{"compound": "CuAgCdSiTe4", "space_group": "C2", "method": "WC", "remark": "doubtful: it includes the strain energy of another functional's geometry", "ΔH_mix relative to Cu2CdSiTe4 (I-42m) and Ag2CdSiTe4 (I-42m) [meV/atom]": -0.453}